First-principles data

With DFT (r2SCAN), we obtain for Zr₀.₈₁Co₀.₁₉ metallic glass (remark: a learned potential made the glass) a density of 6.84 g/cm³. With hybrid DFT (HSE06), we obtain for Fe incorporated on the Si site in amorphous silicon-oxygen (33.3 at.% Si and 66.7 at.% O) (mean value for the sites sampled) (remark: this method failed its lab check; a learned potential made the glass; HSE06 spreads holes too much in silica) an effective correlation energy U (charge 0) of 1.94 eV and an effective correlation energy U (charge -1) of 4.54 eV. With r²SCAN+rVV10, we obtain for amorphous hafnium scandium oxynitride (Hf₀.₅₄Sc₀.₄₆O₀.₇₀₈N₀.₇₀₈) (remark: a learned potential made the glass) a harmonic heat capacity (500 K) of 0.390 J/(g K) and a harmonic heat capacity (600 K) of 0.403 J/(g K). Calculations on a-Ta₀.₆₁Bi₀.₃₉O₂.₁₁ with r²SCAN+rVV10 (remark: a learned potential made the glass) yield a Cahill-Pohl minimum thermal conductivity at 300 K of 0.63 W/(m K), a Cahill-Pohl minimum thermal conductivity at high temperature of 0.66 W/(m K), a longitudinal speed of sound of 3.39 km/s and a transverse speed of sound of 1.84 km/s.